DFT results

tetragonal ScRh₄In₃ (116) surface [I4/mmm]; r²SCAN+rVV10; surface energy σ 1.85 J/m^2
monoclinic Sc₂V₃Si₄ [P2₁/c]; DFT (r2SCAN); bulk modulus K 139 GPa
tetragonal Cu₂MgSnTe₄ [I4̄2m]; hybrid DFT (HSE06); calculated bandgap energy 0.93 eV
Ba2ThSe4 [Pbam]; r²SCAN+rVV10; lattice thermal conductivity κa at room temperature from r2SCAN BTE calculations 2.09 W m-1 K-1; lattice contribution to the thermal conductivity along b at room temperature (Boltzmann transport, r2SCAN meta-GGA) 1.77 W m-1 K-1; lattice thermal conductivity κL in the c direction at room temperature from the phonon BTE with the r2SCAN functional 3.30 W m-1 K-1; cutoff MFP giving half of the total lattice thermal conductivity at room temperature by the BTE with the r2SCAN meta-GGA 23.2 nm; average lattice thermal conductivity κL at room temperature without isotope scattering (Boltzmann transport equation, r2SCAN) 2.42 W m-1 K-1; four-phonon (4ph) share of scattering among the phonons responsible for heat transport at room temperature from the Peierls–Boltzmann equation in r2SCAN 7.7 %
cubic cobalt digermanide [Fm3̄m]; DFT (r2SCAN); electrical resistivity due to phonon scattering at room temperature in the direction of highest conductivity (r²SCAN plus any spin-orbit coupling correction) 19.07 μΩ·cm
tetragonal Pd₂Ag₂Zn [I4/mmm]; DFT (r2SCAN); bulk modulus K 134 GPa
MgTi4Co5 [R-3m], (10-14) surface; DFT (r2SCAN); work function Φ 3.62 eV
tetragonal NdAuGa₃ [I4mm]; DFT-PBEsol; atomic volume 19.5 Å^3/atom
tetragonal Zr₂Zn [I4/mmm]; DFT (r2SCAN); energy width of the hyperbolic regime 0.00 eV; chroma √(a*² + b*²) 1; CIE L* 79; CIELAB a* 1; b* color value (+ yellow, − blue) -1; lowest of the three principal plasma energies 3.45 eV
orthorhombic YAgIn₂ (010) surface [Cmcm]; DFT (r2SCAN); work function Φ 4.17 eV
orthorhombic Y₂GaSe [Cmcm]; Boltzmann equation in the hybrid HSE06; coherence fraction κC/κL at room temperature (HSE06, BTE) 2.55 %; mode-averaged relative phonon linewidth ⟨Γ/ω⟩ (HSE06 + BTE, 300 K) 0.58 %
orthorhombic Na₂AuBi [Cmcm]; Meep, on r²SCAN with the gap of HSE06; wire-grid PER at 193 nm 10.3 dB; WGP transmittance at 193 nm 23 %
tetragonal ordered Zr₀.₇₅Ti₀.₂₅O₂ (112) surface [I4̄2m]; DFT (r2SCAN); surface energy σ 1.39 J/m^2
Mg6MnO8 [Fm-3m], temperature: 300, mass of: Mn, mass: 24.3; Boltzmann equation in r²SCAN+U, with Mn's mass set to 24.3 (remark: without scattering by spins); orientation-averaged phonon thermal conductivity at room temperature from the Boltzmann transport equation using r²SCAN+U and a modified mass for one element 17.31 W m-1 K-1; lattice thermal conductivity along the most conductive direction at room temperature from the Boltzmann transport equation (r2SCAN+U, atomic mass of one element changed) 17.31 W m-1 K-1; κ_lat along the lowest-conductivity axis (T = 300 K, BTE, r²SCAN+U, mass of one atomic species changed) 17.31 W m-1 K-1; r²SCAN+U Boltzmann-transport phonon thermal conductivity anisotropy factor (maximum/minimum) at room temperature with one element's atomic mass altered 1.00; average isotopically pure lattice thermal conductivity at room temperature (BTE, r2SCAN+U, atomic mass of one element modified) 18.04 W m-1 K-1; κL along a at room temperature (r2SCAN+U BTE, one element's mass changed) 17.31 W m-1 K-1
monoclinic HfV₂O₆ [C2/m]; r²SCAN+U (remark: without LO-TO splitting); highest optical phonon frequency at Γ 971 cm⁻¹
wurtzite beryllia; HSEsol; calculated bandgap energy 9.68 eV; vs expt.: band gap = 10.59 eV (ground-state structure, not zinc-blende; at Γ)
monoclinic nickel metaphosphate [C2/c]; r²SCAN+U (remark: without scattering by spins); BTE-calculated LTC along the a axis at room temperature using r2SCAN+U 2.13 W m-1 K-1; b-axis lattice thermal conductivity κl at room temperature from Boltzmann transport theory at the r²SCAN+U level 2.80 W m-1 K-1; κph ∥ c (300 K, BTE, r2SCAN with Hubbard U) 2.24 W m-1 K-1; lattice thermal conductivity along the most conductive direction at room temperature (BTE, r2SCAN+U) 2.80 W m-1 K-1; directionally averaged isotopically pure lattice thermal conductivity κ_lat at room temperature from the Boltzmann transport equation with r²SCAN+U 2.44 W m-1 K-1
monoclinic SrGa₄O₇ [C2/c]; Kwant, on bands from HSE06 with spin-orbit coupling (remark: or less); peak tunnelling current density under forward bias -6 log₁₀ of A/cm²; tunnelling current density under 0.3 V reverse bias -6 log₁₀ of A/cm²
tetragonal TiAu₂ [I4/mmm]; DFT (r2SCAN); E_f -0.48 eV per atom
hexagonal Mg₅(PO₄)₃F [P6₃/m]; DD-RSH-CAM; calculated DD-RSH-CAM Eg(min. direct) − Eg(fundamental) 0.10 eV
BaCu2Al3 [P6/mmm]; phonons alone in r²SCAN, at 300 K; electron mean free path λ at room temperature (r2SCAN) 9.8 nm
B2 ScCd; DFT (r2SCAN); phonon-limited resistivity at room temperature along the most conductive direction (r2SCAN) 18.29 μΩ·cm
tetragonal TmAgTe₂ [P4̄2₁m]; hybrid DFT (HSE06) (remark: 4f levels left out); calculated minimum direct band gap 1.45 eV; calculated SOC-corrected band gap 1.37 eV
sarcopside-type iron(II) phosphate; r²SCAN+U, with HSE06's ε∞; total (electronic + ionic) dielectric constant 7.2
orthorhombic Sr₂PtZn₃ [Fmmm]; Ziman's formula (on r²SCAN's electron-phonon coupling, with PBEsol's spin-orbit correction); phonon-limited TCR at room temperature (r2SCAN, including any SOC correction) 0.346 % per K
monoclinic cobalt pyrovanadate [P2₁/c]; r²SCAN+U; E_f -2.01 eV per atom
orthorhombic Mn₃Sn₂ [Pnma]; DFT (r2SCAN); atomic volume 18.6 Å^3/atom
tetragonal Ga₄SnSb₂Te [I4̄2m]; r²SCAN+rVV10; atomic volume 29.0 Å^3/atom
LaSnO [P4/nmm]; DFT (r2SCAN); density 6.46 g/cm^3; energy relative to competing phases -64 meV atom⁻¹; energy of cohesion 5.70 eV per atom; DOS(EF) 0.21 per eV per atom
monoclinic AsTeSe₃ [P2₁/m]; r²SCAN+rVV10, with independent particles; imaginary part of the film's refractive index at 193 nm 1.31; thin-film refractive index (n) at λ = 193 nm 1.11
rhombohedral ZnGa₄As₄S [R3m]; r²SCAN+rVV10; net magnetization 0.00 μB/atom
zincblende gallium(III) arsenide [F4̄3m]; phonons at Γ and the response to a field (r²SCAN+rVV10); static permittivity entered in the AMSET transport calculation 13.4; ħω_po 36 meV